| Formula | Space group | Case | Method | Remark | Diffusion activation energy at constant vacancy concentration [eV] |
|---|---|---|---|---|---|
| niobium carbide | Fm-3m | Ag diffusion by exchange with a vacancy, on the C sublattice, in a pair with one C vacancy | RPBE on r2SCAN geometries | the same calculation in r2SCAN missed its lab check; the ideal crystal is unstable in this method | 2.89 |
| AlSc | Pm-3m | Bi diffusion by exchange with a vacancy, on the Al sublattice, in a pair with one Al vacancy | RPBE on r2SCAN geometries | the same calculation in r2SCAN missed its lab check; the whole cell distorts, so it may depend on the cell's size; an upper bound | 2.03 |
| hafnium nitride | Fm-3m | Sn diffusion by exchange with a vacancy, on the Hf sublattice, in a pair with one Hf vacancy | RPBE on r2SCAN geometries | the same calculation in r2SCAN missed its lab check | 3.33 |
| CNTi2 | I4_1/amd | Os diffusion by exchange with a vacancy, ordered alloy, substitutional on the Ti site, paired with a Ti vacancy | RPBE on r2SCAN geometries | the same calculation in r2SCAN missed its lab check | 3.51 |
| ruthenium monosilicide | Pm-3m | Ag diffusion by exchange with a vacancy, on the Si sublattice, in a pair with one Si vacancy | optB86b-vdW on r2SCAN geometries | the same calculation in r2SCAN missed its lab check; may not be converged with the cell's size | 2.39 |
| zirconium carbide | Fm-3m | Cr diffusion by exchange with a vacancy, on the Zr sublattice, in a pair with one Zr vacancy | PBEsol on r2SCAN geometries | the same calculation in r2SCAN missed its lab check; a lower path may be missing | 3.60 |
| platinum dialuminide | Fm-3m | Cd diffusion by exchange with a vacancy, on the Al sublattice, in a pair with one Al vacancy | r²SCAN | this method missed its lab check | 0.83 |
| molybdenum mononitride | Pnma | La diffusion by exchange with a vacancy, on the Mo site, paired with a V_Mo, axes b < c < a | PBEsol on r2SCAN geometries | the same calculation in r2SCAN missed its lab check; the perfect host can distort, which makes this less sure; a structure wasn't relaxed in its final electronic state | 2.22 |